Simulation summary

Ba2CuO2Br (R-3m), neutral Ba vacancy, 24-atom cell, from the pure elements by WC (remark: doubtful: it includes the strain energy of another functional's geometry) => E_f 7.0 eV
MoWAl (100) surface (I4mm), 6.5 Å film by optB88-vdW => work function 3.8 eV
Si3CGe2 (Cm), neutral Ge-on-Si antisite (next to 1 C), 30-atom cell by PBEsol (remark: doubtful: the result may have an error that comes from the set-up or the analysis) => mean radial shift ⟨Δr⟩ of the defect's first neighbours (negative if inward) 0.058 Å
MoNbS2Se2 (P-6m2), point defect Sb_Nb, 1 in 4 by rev-vdW-DF2 (remark: doubtful) => density of states within about 0.4 eV of the Fermi energy 0.274 states/eV per atom
sphalerite-type cadmium(II) selenide (110) surface, 4.3 Å film by PBE+D4 => surface energy σ 0.4 J m⁻²
SnCuAg (I4/mmm) by PBE => enthalpy of formation 0.0 eV atom⁻¹
CoV2O6 (C2/m), neutral F interstitial, 27-atom cell by PBEsol => maximum displacement of a host atom from its unrelaxed position 0.230 Å
Ag3TeS3Cl (R3m) by AM05 => mean atomic volume 25 Å3/atom